Calculations on a Mg-on-In substitution next to a Ti-on-In substitution (Mg_In–Ti_In) in cubic In2O3 (charge +1, spin 1/2, on the In site with 6 O at a mean 2.18 Å and the In site with 6 O at a mean 2.19 Å, about C1 symmetry, nucleus: In with 6 O at 2.10 to 2.48 Å, 4.6 Å from the atom with the most spin) with r²SCAN on HSE06 geometries (remark: a lower, rearranged state exists; the isotropic part lacks core polarization) yield an isotropic part of the ¹¹⁵In hyperfine interaction of -93.7 MHz and a ¹¹⁵In dipolar hyperfine coupling T (A∥ = A_iso + 2T) of 2.78 MHz.